formula  space group  theory  phonon energy ħω below which 50% of the resistivity ρ(77 K) arises [meV]
Y₄PtGa₁₂  No. 229  PBEsol with spin–orbit coupling  14
ZrTiN  No. 59  r2SCAN meta-GGA  18
LaPd2Si2  I4/mmm  r2SCAN meta-GGA  12
half-Heusler HfRuSb  -  PBEsol with spin–orbit coupling  11
Hf₂GaC  No. 194  PBEsol with spin–orbit coupling  11
LaRu2Al2B  P4/mmm  r2SCAN meta-GGA  14
L1₁-ordered PtCu  -  PBEsol with spin–orbit coupling  15
PdTeI  No. 131  PBEsol with spin–orbit coupling  8.1